Calculated properties

[r2SCAN] As1 Cu3 S1 Se3 [Cm, #8], T = 300 K: κ_L along a in a single 100 nm grain = 2.1 W m-1 K-1, phonon thermal conductivity in the b direction inside one 100 nm grain = 2.2 W m-1 K-1, intragrain lattice thermal conductivity along c for a grain size of 100 nm = 1.9 W m-1 K-1
[r2SCAN] Nb2 Ru3 Sn2 [R3m, #160], T = 600 K: κ_L along a in a single 100 nm grain = 3.9 W m-1 K-1, phonon thermal conductivity in the b direction inside one 100 nm grain = 3.9 W m-1 K-1, intragrain lattice thermal conductivity along c for a grain size of 100 nm = 3.5 W m-1 K-1
[r2SCAN+rVV10] Ge2 Se1 Te1 [R3m, #160], T = 300 K: κ_L along a in a single 100 nm grain = 3.1 W m-1 K-1, phonon thermal conductivity in the b direction inside one 100 nm grain = 3.1 W m-1 K-1, intragrain lattice thermal conductivity along c for a grain size of 100 nm = 0.50 W m-1 K-1
[r2SCAN] Ca1 Ga1 S4 Sc1 [Imma, #74], T = 300 K: κ_L along a in a single 100 nm grain = 4.0 W m-1 K-1, phonon thermal conductivity in the b direction inside one 100 nm grain = 4.6 W m-1 K-1, intragrain lattice thermal conductivity along c for a grain size of 100 nm = 4.5 W m-1 K-1
[r2SCAN] GdBi2O4Br [P4/mmm], at 600 K: κ_L along a in a single 100 nm grain = 3.6 W m-1 K-1, phonon thermal conductivity in the b direction inside one 100 nm grain = 3.6 W m-1 K-1, intragrain lattice thermal conductivity along c for a grain size of 100 nm = 0.56 W m-1 K-1
[r2SCAN+U] TbCoO₃ (terbium cobaltite) [Pnma, #62], T = 300 K: κ_L along a in a single 100 nm grain = 5.9 W m-1 K-1, phonon thermal conductivity in the b direction inside one 100 nm grain = 5.9 W m-1 K-1, intragrain lattice thermal conductivity along c for a grain size of 100 nm = 5.5 W m-1 K-1
[r2SCAN] Al1 In2 O6 Sc1 [R3, #146], T = 600 K: κ_L along a in a single 100 nm grain = 3.5 W m-1 K-1, phonon thermal conductivity in the b direction inside one 100 nm grain = 3.5 W m-1 K-1, intragrain lattice thermal conductivity along c for a grain size of 100 nm = 3.6 W m-1 K-1
[r2SCAN] Au2 S4 Sr1 [I4₁/a, #88], T = 300 K: κ_L along a in a single 100 nm grain = 3.7 W m-1 K-1, phonon thermal conductivity in the b direction inside one 100 nm grain = 3.7 W m-1 K-1, intragrain lattice thermal conductivity along c for a grain size of 100 nm = 4.4 W m-1 K-1
[r2SCAN+U] Ba1 Nd2 Ni1 O5 [Immm, #71], T = 300 K: κ_L along a in a single 100 nm grain = 2.6 W m-1 K-1, phonon thermal conductivity in the b direction inside one 100 nm grain = 1.7 W m-1 K-1, intragrain lattice thermal conductivity along c for a grain size of 100 nm = 1.3 W m-1 K-1
[r2SCAN] Ge1 Ru1 S1 [Pmn2₁, #31], T = 300 K: κ_L along a in a single 100 nm grain = 6.4 W m-1 K-1, phonon thermal conductivity in the b direction inside one 100 nm grain = 8.0 W m-1 K-1, intragrain lattice thermal conductivity along c for a grain size of 100 nm = 8.9 W m-1 K-1
[r2SCAN] Cu2 O8 Ti3 [C2/m, #12], T = 300 K: κ_L along a in a single 100 nm grain = 1.9 W m-1 K-1, phonon thermal conductivity in the b direction inside one 100 nm grain = 3.0 W m-1 K-1, intragrain lattice thermal conductivity along c for a grain size of 100 nm = 2.7 W m-1 K-1
[r2SCAN+U] Co1 O6 Sc1 Sr3 [R-3c, #167], T = 600 K: κ_L along a in a single 100 nm grain = 2.6 W m-1 K-1, phonon thermal conductivity in the b direction inside one 100 nm grain = 2.6 W m-1 K-1, intragrain lattice thermal conductivity along c for a grain size of 100 nm = 6.3 W m-1 K-1
[r2SCAN] scheelite-type BaWO4 [I41/a], at 600 K: κ_L along a in a single 100 nm grain = 1.3 W m-1 K-1, phonon thermal conductivity in the b direction inside one 100 nm grain = 1.3 W m-1 K-1, intragrain lattice thermal conductivity along c for a grain size of 100 nm = 1.1 W m-1 K-1
[r2SCAN] La1 Nb3 O12 Sr3 [R3, #146], T = 300 K: κ_L along a in a single 100 nm grain = 2.0 W m-1 K-1, phonon thermal conductivity in the b direction inside one 100 nm grain = 2.0 W m-1 K-1, intragrain lattice thermal conductivity along c for a grain size of 100 nm = 1.4 W m-1 K-1
[r2SCAN] La2N2Se [C2/c], at 600 K: κ_L along a in a single 100 nm grain = 1.3 W m-1 K-1, phonon thermal conductivity in the b direction inside one 100 nm grain = 1.4 W m-1 K-1, intragrain lattice thermal conductivity along c for a grain size of 100 nm = 1.4 W m-1 K-1
[r2SCAN+rVV10] Dy1 Na1 Se2 [R-3m, #166], T = 300 K: κ_L along a in a single 100 nm grain = 3.9 W m-1 K-1, phonon thermal conductivity in the b direction inside one 100 nm grain = 3.9 W m-1 K-1, intragrain lattice thermal conductivity along c for a grain size of 100 nm = 1.2 W m-1 K-1
[r2SCAN] 8H perovskite NaBa₄Ru₃O₁₂, T = 600 K: κ_L along a in a single 100 nm grain = 1.2 W m-1 K-1, phonon thermal conductivity in the b direction inside one 100 nm grain = 1.2 W m-1 K-1, intragrain lattice thermal conductivity along c for a grain size of 100 nm = 0.86 W m-1 K-1
[r2SCAN] Al1 Mn1 S4 Zn1 [Imma, #74], T = 600 K (remark: metallic, and in good metals electrons carry most of the heat; the lattice part leaves out scattering by electrons, so may be too high): κ_L along a in a single 100 nm grain = 2.5 W m-1 K-1, phonon thermal conductivity in the b direction inside one 100 nm grain = 2.8 W m-1 K-1, intragrain lattice thermal conductivity along c for a grain size of 100 nm = 2.8 W m-1 K-1
[r2SCAN+rVV10] Hg1 O3 V1 [P-1, #2], T = 300 K: κ_L along a in a single 100 nm grain = 3.3 W m-1 K-1, phonon thermal conductivity in the b direction inside one 100 nm grain = 1.2 W m-1 K-1, intragrain lattice thermal conductivity along c for a grain size of 100 nm = 1.4 W m-1 K-1
[r2SCAN+rVV10] Nb1 S4 [C2/c, #15], T = 300 K: κ_L along a in a single 100 nm grain = 8.1 W m-1 K-1, phonon thermal conductivity in the b direction inside one 100 nm grain = 0.75 W m-1 K-1, intragrain lattice thermal conductivity along c for a grain size of 100 nm = 0.95 W m-1 K-1
[r2SCAN+U] Fe1 O6 Sr3 Y1 [R-3c, #167], T = 600 K: κ_L along a in a single 100 nm grain = 1.9 W m-1 K-1, phonon thermal conductivity in the b direction inside one 100 nm grain = 1.9 W m-1 K-1, intragrain lattice thermal conductivity along c for a grain size of 100 nm = 3.6 W m-1 K-1
[r2SCAN] Ge(PO4)F [Pnma], at 300 K: κ_L along a in a single 100 nm grain = 6.1 W m-1 K-1, phonon thermal conductivity in the b direction inside one 100 nm grain = 8.4 W m-1 K-1, intragrain lattice thermal conductivity along c for a grain size of 100 nm = 3.5 W m-1 K-1
[r2SCAN] Al4 Ba1 O7 [Pnma, #62], T = 600 K: κ_L along a in a single 100 nm grain = 1.7 W m-1 K-1, phonon thermal conductivity in the b direction inside one 100 nm grain = 1.4 W m-1 K-1, intragrain lattice thermal conductivity along c for a grain size of 100 nm = 2.0 W m-1 K-1
[r2SCAN] B3 K1 O9 Zn4 [P2/c, #13], T = 300 K: κ_L along a in a single 100 nm grain = 0.78 W m-1 K-1, phonon thermal conductivity in the b direction inside one 100 nm grain = 1.1 W m-1 K-1, intragrain lattice thermal conductivity along c for a grain size of 100 nm = 0.69 W m-1 K-1
[r2SCAN+rVV10] CrPS₄ (chromium thiophosphate) [P-1, #2], T = 300 K: κ_L along a in a single 100 nm grain = 12 W m-1 K-1, phonon thermal conductivity in the b direction inside one 100 nm grain = 0.98 W m-1 K-1, intragrain lattice thermal conductivity along c for a grain size of 100 nm = 1.3 W m-1 K-1
[r2SCAN] Cl2 Cu2 O6 Sr1 Te2 [P2₁, #4], T = 300 K: κ_L along a in a single 100 nm grain = 1.2 W m-1 K-1, phonon thermal conductivity in the b direction inside one 100 nm grain = 1.1 W m-1 K-1, intragrain lattice thermal conductivity along c for a grain size of 100 nm = 1.2 W m-1 K-1
[r2SCAN] double perovskite calcium magnesium tungstate, T = 600 K: κ_L along a in a single 100 nm grain = 2.4 W m-1 K-1, phonon thermal conductivity in the b direction inside one 100 nm grain = 2.2 W m-1 K-1, intragrain lattice thermal conductivity along c for a grain size of 100 nm = 2.5 W m-1 K-1
[r2SCAN+rVV10] Mg4 S1 Se2 Te1 [P-4m2, #115], T = 600 K: κ_L along a in a single 100 nm grain = 3.6 W m-1 K-1, phonon thermal conductivity in the b direction inside one 100 nm grain = 3.6 W m-1 K-1, intragrain lattice thermal conductivity along c for a grain size of 100 nm = 1.6 W m-1 K-1
[r2SCAN] HoNbO4 [C2/c], at 300 K: κ_L along a in a single 100 nm grain = 4.0 W m-1 K-1, phonon thermal conductivity in the b direction inside one 100 nm grain = 3.1 W m-1 K-1, intragrain lattice thermal conductivity along c for a grain size of 100 nm = 4.3 W m-1 K-1
[r2SCAN] SiPN3 [P21], at 600 K: κ_L along a in a single 100 nm grain = 20 W m-1 K-1, phonon thermal conductivity in the b direction inside one 100 nm grain = 22 W m-1 K-1, intragrain lattice thermal conductivity along c for a grain size of 100 nm = 22 W m-1 K-1
[r2SCAN+rVV10] Cs₂PtCl₄ (cesium tetrachloroplatinate) [P4/mmm, #123], T = 300 K: κ_L along a in a single 100 nm grain = 0.58 W m-1 K-1, phonon thermal conductivity in the b direction inside one 100 nm grain = 0.58 W m-1 K-1, intragrain lattice thermal conductivity along c for a grain size of 100 nm = 0.76 W m-1 K-1
[r2SCAN] K1 S1 Sc1 Se1 [R3m, #160], T = 600 K: κ_L along a in a single 100 nm grain = 2.2 W m-1 K-1, phonon thermal conductivity in the b direction inside one 100 nm grain = 2.2 W m-1 K-1, intragrain lattice thermal conductivity along c for a grain size of 100 nm = 1.1 W m-1 K-1